First-principles data

Q: What does r2SCAN give for pyrochlore scandium pyrogermanate?
A: The D_calc is 5.19 g/cm^3, the E_hull (compound itself excluded from the hull) is -10 meV/atom and the cohesive energy Ec is 5.99 eV per atom.

Q: What does r2SCAN give for V₂B₃ (space group Cmcm) (spin-paired calculation)?
A: The D_calc is 5.42 g/cm^3, the cohesive energy Ec is 6.43 eV per atom and the N(EF) is 0.387 per eV per atom.

Task: estimate the r2SCAN result for Nd₂CuGe₃ (space group Fmmm).
Answer: D_calc 7.40 g/cm^3, E_hull (compound itself excluded from the hull) -14 meV/atom and N(EF) 0.27 per eV per atom

Q: What does r2SCAN give for Sc₄O (space group Cmce)?
A: The D_calc is 3.36 g/cm^3, the E_hull (compound itself excluded from the hull) is 20 meV/atom, the cohesive energy Ec is 5.06 eV per atom and the N(EF) is 0.79 per eV per atom.

Task: estimate the r²SCAN+rVV10 result for scandium oxyiodide (space group C2/m).
Answer: D_calc 4.66 g/cm^3, E_hull (compound itself excluded from the hull) -23 meV/atom and cohesive energy Ec 5.66 eV per atom

Task: estimate the r²SCAN+rVV10 result for LiPr2(CN2)2F3 (space group C2/c).
Answer: D_calc 4.84 g/cm^3 and E_hull (compound itself excluded from the hull) -1 meV/atom

Q: What does r2SCAN give for Pd₁₄Ru₂CTe₁₆ (space group Amm2) (spin-paired calculation)?
A: The D_calc is 8.79 g/cm^3, the cohesive energy Ec is 3.68 eV per atom and the N(EF) is 0.487 per eV per atom.

Task: estimate the r2SCAN result for FeSi17N24 (space group Pm).
Answer: D_calc 3.27 g/cm^3, E_hull (compound itself excluded from the hull) 54 meV/atom and cohesive energy Ec 5.90 eV per atom